Simulation summary

According to r²SCAN+rVV10, one NH3 molecule in bridged organosilica glass (SiCOH) with 25% CH2 and 75% O bridges (simulated as Si32C16O48H32) (most favorable site in one cell, center to nearest glass atom 2.53 Å before insertion, shortest contact after insertion 2.44 Å for H–O) (remark: not checked against measurements; the glass is a bond-switching model) has a solution energy (from the free gas, negative if bound) of -0.51 eV and a zero-point correction to the solution energy of 0.05 eV.
According to r²SCAN on rescaled RPBE geometries, interstitial boron (B(i)) in Co (P63/mmc) (ferromagnetic, lowest-energy site, B coordinated by 6 Co, referenced to B2H6 with H2 released) (remark: the same calculation in RPBE missed its lab check on heats of solution; this functional tends to overestimate metals' moments) has a solution energy (without zero-point energy) of 1.04 eV and a solution energy (with zero-point energy from RPBE) of 0.72 eV.
At the RPBE on rescaled r²SCAN geometries level, F at a vacancy trap on the Ta sublattice of TaN (P-6m2) (F coordinated by 2 Ta and 4 N, vacancy formation energy included, F referenced to F2 gas and removed Ta to elemental Ta) (remark: not checked against measurements) shows a solution energy (without zero-point energy) of 1.16 eV and a solution energy (with zero-point energy from r2SCAN) of 1.23 eV.
According to r²SCAN on r²SCAN+rVV10 geometries, one CO molecule in amorphous SiO2 of ordinary density, built by bond switching (at one cell's lowest site, centred 3.27 Å from the nearest atom of the undisturbed glass, closest contact C to O 3.09 Å) (remark: not checked against measurements; the glass is a bond-switching model) has a solution energy (from the free gas, negative if bound) of -0.11 eV.
At the r2SCAN level, an extra La atom in PSG with P:Si = 1:8 (charge state 0, averaged over the lowest-energy site in each cell) (remark: not checked against measurements; the glass is a bond-switching model) shows a solution energy (against bulk La) of -2.19 eV and a solution energy (against a free La atom) of -6.11 eV.
According to r2SCAN, zirconium-site molybdenum (Mo(Zr)) in ZrB2 (P6/mmm) (remark: not checked against measurements; may not be converged with the cell's size) has a solution energy (against bulk Mo and bulk Zr) of 2.57 eV.
According to PBE0-D3(BJ) on r²SCAN+rVV10 geometries, one NH3 molecule in phosphosilicate glass (P/Si molar ratio 0.125, simulated as Si32P4O74) (most favorable site in one cell, center to nearest glass atom 2.26 Å before insertion, shortest contact after insertion 2.00 Å for N–Si) (remark: not checked against measurements; the glass is a bond-switching model) has a solution energy (from the free gas, negative if bound) of -0.78 eV.
At the r²SCAN+rVV10 on r²SCAN geometries level, an added Ru atom in hydrogenated amorphous silicon carbide with 42% H (SiC:H) (charge q = -1, EF − E_VBM = Eg/2, mean of the per-cell minimum-energy sites) (remark: not checked against measurements; the glass is a bond-switching model) shows a solution energy (against bulk Ru) of 1.63 eV and a solution energy (against a free Ru atom) of -5.04 eV.
According to HSE06 on r²SCAN geometries, In interstitial in amorphous SiOCN with an H content of 11% (charge q = +1, EF − E_VBM = Eg/2, mean of the per-cell minimum-energy sites) (remark: not checked against measurements; the glass is a bond-switching model) has a solution energy (against a free In atom) of -1.52 eV.
At the optB86b-vdW on r²SCAN geometries level, aluminum-site germanium (Ge(Al)) in CuAl2 (I4/mcm) (remark: not checked against measurements) shows a solution energy (against bulk Ge and bulk Al) of 0.33 eV.
At the PBE0-D3(BJ) on r²SCAN+rVV10 geometries level, one NH3 molecule in organosilicate glass (SiCOH) with one methyl group to three Si (modelled as Si30C10O55H30) (at one cell's lowest site, centred 2.63 Å from the nearest atom of the undisturbed glass, closest contact H to O 2.51 Å) (remark: not checked against measurements; the glass is a bond-switching model) shows a solution energy (from the free gas, negative if bound) of -0.42 eV.
At the r²SCAN+rVV10 on r²SCAN geometries level, an extra Sb atom in porous OSG (SiCOH) with CH3:Si = 2:3 (charge state 0, averaged over the lowest-energy site in each cell) (remark: not checked against measurements; the glass is a bond-switching model) shows a solution energy (against bulk Sb) of 2.07 eV and a solution energy (against a free Sb atom) of -0.72 eV.
According to optB86b-vdW on r²SCAN geometries, nitrogen-site aluminum (Al(N)) in TiN (Fm-3m) (remark: not checked against measurements) has a solution energy (against bulk Al and N2) of 8.74 eV.
According to RPBE on rescaled r²SCAN geometries, N bound to a monovacancy in Ru (P63/mmc) (nitrogen uptake from gaseous N2 at a site bordered by 3 Ru, counting the cost of creating the vacancy) (remark: not checked against measurements) has a solution energy (without zero-point energy) of 3.57 eV and a solution energy (with zero-point energy from r2SCAN) of 3.59 eV.
At the PBEsol on r²SCAN geometries level, silicon-site silver (Ag(Si)) in TiSi2 (Fddd) (rich limits from the elemental reference phases or the onset of spontaneous vacancy formation, neglecting secondary compound phases) (remark: not checked against measurements) shows a solution energy (Ti-rich, Ag from bulk Ag) of 1.45 eV and a solution energy (Si-rich, Ag from bulk Ag) of 2.46 eV.
According to HSE06 on r²SCAN geometries, an added Co atom in a-CaMgSi2O6 (charge state 0, averaged over the lowest-energy site in each cell) (remark: not checked against measurements; a learned potential made the glass) has a solution energy (against a free Co atom) of -1.32 eV.